Calculated properties

PBEsol predicts that a neutral Ge-site vacancy (VGe) (site 4 of 4) in ordered Sn$_{0.3}$Ge$_{0.7}$ (space group No. 119) (Ge-rich case, periodic cell with 30 atoms) has an E$_{form}$ of 0.6 eV.
r2SCAN gives neutral Co on the In site (CoIn) (12-fold site) in HfCoIn$_{5}$ (space group No. 123) (supercell size: 28 atoms, reference: pure elements) an E$_{form}$ of 0.0 eV.